Crystal  Functional  Young's contact angle [degrees]  Interfacial spacing d [angstrom]
Cr(110) coating on TaN(001) (rock salt type)  r²SCAN+rVV10  86  2.26
Ru(0001) coating on TaN(001) (rock salt type)  r²SCAN+rVV10  74  2.18